Computed values

triclinic ordered NbOI1.5Br0.5 [P1, triclinic]
functional: HSE06+D3(BJ)
mean electron mass: 0.84 electron masses

rhombohedral ordered SbIn0.5Ga0.5S3 [R3, rhombohedral]
functional: r²SCAN
remark: doubtful: the cell and its end members may not have kept one structure
energy of mixing from SbInS3 and SbGaS3 in the R3c structure: 5.620 meV/atom

triclinic Na2BeGeSe3S [P1, triclinic]
functional: GGA-PBEsol
remark: doubtful: two programs disagree under PBEsol
volume: 22.8 Å³ per atom

tetragonal NiCu2Zn3 [P4/mmm, tetragonal]
functional: HSE
calculated band gap: 0.00 eV

orthorhombic ordered Ga0.25Al0.75P0.5As0.5 [Pmm2, orthorhombic], at 3 GPa
functional: HSE
calculated band gap: 2.05 eV

YNiSb [F-43m], -1.2% biaxial strain in the (001) plane
functional: GGA-PBEsol
remark: doubtful
static permittivity: 20.9

Li2InGaO4 [I-4], at 12 GPa
functional: HSE
lowest optical phonon at the zone centre (negative if imaginary): 149.0 cm⁻¹

CoNiAl4 [P4/mmm]
functional: r²SCAN
remark: doubtful
energy of mixing from CoAl2 and NiAl2 in the Fm-3m structure: -2.310 meV/atom